parallel-stacked MoSi2N4 bilayer at the 50% point between AbBcBbA BcCaCcB and AbBcBbA CaAbAaC, 8 GPa pressure applied perpendicular to the layers, first letter is the lowest site, anion sites in capitals by DFT-LDA (remark: not checked against measurements) -> energy (enthalpy) relative to AbBcBbA BcCaCcB stacking 38.96 meV per unit cell, interlayer spacing d (between the facing atomic planes) 2.614 Å